Simulation summary

We ran DFT-LDA on MnGe4S5 (I4) (on the lattice of MnGe4Se5) and found that its magnetic moment per atom is 0.50 μB/atom.
When CaCrF6 (R-3m) (on the lattice of SrCrF6) is calculated with mBEEF, the magnetic moment per atom is 0.25 μB/atom.
When Mg2IrO4 (P2/m) is calculated with vdW-DF-cx, the magnetic moment per atom is 0.00 μB/atom.
We ran r2SCAN meta-GGA on FeCoNi2 (I4/mmm) (+2.4% biaxial strain in the (001) plane, other dimensions held) and found that its magnetic moment per atom is 1.51 μB/atom.
When MgRh4CoGa2 (P4/mmm) (+1.2% shear strain between [001] and [110]) is calculated with DFT-LDA, the magnetic moment per atom is 0.38 μB/atom.
We ran rMS-RPBEl on Mn2RuAuSb2 (P-4m2) (+2% uniaxial strain along [110]) and found that its magnetic moment per atom is 1.29 μB/atom.
When W2MnPtNi2 (P4mm) (-0.8% biaxial strain in the (100) plane) is calculated with HSE06 hybrid DFT, the magnetic moment per atom is 0.00 μB/atom.
We ran v2-sregTM on NaFeSb2O6 (R3) (on the lattice of NaFeBi2O6) and found that its magnetic moment per atom is 0.50 μB/atom.